First-principles data

VNi<sub>6</sub>Ge<sub>6</sub> (P6/mmm) by PET-OMat-S (machine-learned potential) => average volume per atom 13.2 Å³/atom
Sr<sub>2</sub>InSn (Fm-3m) by DFT-PBEsol => bulk modulus B<sub>0</sub> 33 GPa
Zr<sub>4</sub>AuGe (P4/mcc) by PET-OMat-S (machine-learned potential) => frequency of the lowest Γ-point optical mode (negative values denote imaginary frequencies) 61.55 cm^-1
MgLa<sub>6</sub>Sn (P4/mmm) by DFT-HSE06 => calculated band gap 0.00 eV
(100)-oriented ZrNiGe surface (Pnma), 13.0-Å-thick slab by DFT-r2SCAN => work function Φ 4.53 eV
TaV3N3 (C2/m) by PET-OMat-S (machine-learned potential) => E<sub>mix</sub> (ref. V<sub>4</sub>N<sub>3</sub> and Ta<sub>4</sub>N<sub>3</sub>, both I4/mmm) 8.438 meV per atom
Cu<sub>2</sub>ZnSiSe<sub>4</sub> (Pmn2<sub>1</sub>) by DD-PBE0 => calculated max. energy gap near E<sub>F</sub> 1.410 eV, calculated HOMO-LUMO energy gap ΔE<sub>HL</sub> 1.410 eV; vs measured: band gap 2.2 eV (orthorhombic, wurtzite-derived)
ordered In<sub>0.25</sub>Ga<sub>0.75</sub>Te<sub>0.75</sub>S<sub>0.25</sub> (P3m1), neutral In-on-S antisite defect (InS), simulation box of 32 atoms by r2SCAN+D3(BJ) => average outward displacement of the defect's nearest neighbors 0.000 Å, greatest distance moved by any host atom 0.076 Å
Ca<sub>2</sub>MgPt<sub>2</sub>, (100) slab, about 9 Å thick, with strontium in place of the outermost calcium by optB88-vdW (remark: doubtful) => D(E) averaged from about 0.2 eV below to about 0.2 eV above E<sub>F</sub> 0.461 states/eV per atom
Co<sub>2</sub>MoSi<sub>3</sub> (R3m) by MACE-MPA-0 (machine-learned potential) => average volume per atom 13.8 Å³/atom
Ti<sub>2</sub>V<sub>3</sub>Si<sub>4</sub> (P2<sub>1</sub>/c) by DFT-r2SCAN => a-axis lattice constant 6.443 Å, length of lattice vector b 6.436 Å, c-axis lattice parameter 6.316 Å, density 4.862 g/cm^3, mean nearest-neighbour distance 2.425 Å, conventional unit-cell parameter β 109.7 degrees
ScAsTe (P4/nmm), Ge incorporated on the As sublattice (GeAs), sublattice concentration 1/8 by r2SCAN+SOC => D(E) averaged from about 0.4 eV below to about 0.4 eV above E<sub>F</sub> 0.300 states/eV per atom